Simulation summary

Q: What does GGA-PBEsol give for ordered Hf0.5Zr0.5Cu3 (No. 148)?
A: The N(E) within ~0.2 eV of E_F is 0.661 states/eV per atom, the Hill-averaged shear modulus G_H is 31.62 GPa, the isotropic Young's modulus in the Voigt–Reuss–Hill (VRH) scheme is 88.74 GPa, the c11 is 211.9 GPa, the c12 is 152.2 GPa and the c13 is 89.19 GPa.